compound & space group & case & method & remark & result & measured \\
\hline
Lu2Sn2O7 & Fd-3m & La substituting for Lu, 1 in 8 & r2SCAN+rVV10 & - & substitution energy E$_{sub}$ 0.1 eV & - \\
orthorhombic Al2 Mg1 Pd1 Pt2 Zr3(0 1 0) slab & No. 38 & 12.4 Å film & HSE06 & doubtful: it includes the strain energy of another functional's geometry & surface formation energy 2.2 J/m2 & - \\
tetragonal Hf$_4$FePt intermetallic & No. 124 & (1 0 1) surface, 8.3 Å film & r2SCAN & - & mean NN distance 2.563 Å; height difference between the highest and lowest nuclei in the film 6.876 Å; minimum interatomic distance 2.475 Å & - \\
tetragonal HfTiMoNi intermetallic & No. 99 & - & PET-OMat-S (machine-learned potential) & - & enthalpy of formation -0.3 eV atom⁻¹ & - \\
Ba2Ru7O18 & P-1 & Mn substituting for Ru (site 3 of 4), 1 in 7 & r2SCAN & doubtful: the average over energy may be far from the value at the Fermi level itself, and can even change the other way & density of states within about 0.4 eV of the Fermi energy 0.302 states/eV per atom & - \\
orthorhombic Cd1 Hg3 S1 Te3 & No. 38 & - & HSE06 & - & enthalpy of formation -0.3 eV atom⁻¹ & - \\
Ac2CoCuO6 & C2/m & neutral Cu vacancy, 40-atom cell & HSE06 & - & largest local magnetic moment (spin contribution) 2.083 μB & - \\
trigonal Sc$_3$Au$_2$Cu intermetallic & No. 164 & Hf$_{Sc}$ (next to 4 Au and 4 Cu), 16.7% Hf & TM & - & density of states within about 0.4 eV of the Fermi energy 0.853 states/eV per atom & - \\
rhombohedral Sc$_2$Ru$_3$Co intermetallic & No. 166 & V$_{Co}^{×}$, 24-atom cell & r2SCAN & - & mean outward displacement of first-shell atoms from the defect site -0.034 Å; maximum host-atom displacement Δr$_{max}$ 0.036 Å & - \\
La2Ni7 & R-3m & - & MACE-MPA-0 (machine-learned potential) & - & enthalpy of formation -0.3 eV atom⁻¹ & La2Ni7 (P63/mmc): formation enthalpy -216 kJ/mol \\
orthorhombic titanium tungsten niobium oxide TiW$_2$NbO$_8$(1 0 0) slab & No. 35 & 10.1 Å film & BEEF-vdW & - & density of states within about 0.2 eV of the Fermi energy 0.384 states/eV per atom & - \\
tetragonal BeP$_2$ (beryllium diphosphide) & No. 92 & (0 0 1) surface, 8.5 Å film & HSE06 & - & surface formation energy 0.8 J/m2 & - \\